| compound | symmetry | theory | remark | energy of mixing from HfSi2C3 and ZrSi2C3 in the Imm2 structure [meV/atom] |
|---|---|---|---|---|
| monoclinic HfZrSi4C6 | Cm | LAK | doubtful: it includes the strain energy of another functional's geometry | 0.558 |